Calculated properties

reaction Rh(CH2CHCH)* → Rh* + CH2CHCH* on Al/Rh-terminated RhAl(110) precovered with 11.9 Al per nm², simulation cell of 1.01 nm² in the surface plane / rev-vdW-DF2 (remark: the saddle has no imaginary mode on a rigid slab; the surface itself rearranges) / rhodium-carbon distance in the activated complex (bond being broken): 3.34 Å / ZPVE correction to the forward barrier height: -0.01 eV